Calculated properties

- monoclinic O2Zr, defect pair of silicon at the zirconium position and niobium at the zirconium position (Si_Zr–Nb_Zr), charge -1, spin 1, about C1 symmetry, nucleus: Zr with 7 O at 2.07 to 2.26 Å, 3.45 Å from the atom with the most spin: r2SCAN on HSE06 geometries (remark: hardly checked against measurements for such a metal; the isotropic part lacks core polarization; in a test radical the isotropic part was over 25% off the all-electron value) anisotropic component (A∥ − A_iso)/2 of the ⁹¹Zr hyperfine tensor -0.22 MHz